zinc-blende Ge0.5Si0.5, I_Ge defect by r2SCAN => Bader charge of the I atom (defect charge +2) -0.31 e, Bader charge of the I atom (defect charge 0) -0.35 e
rhombohedral GeTe, I_Te defect by r²SCAN+rVV10 => Bader charge of the I atom (defect charge +1) -0.35 e